Calculated properties

r2SCAN gives AlNi2Y [Pmmn] a volume of 16.7 Å3/atom. r²SCAN+rVV10 predicts that CdBiCsBr6 [P312] has a volume of 40.3 Å3/atom.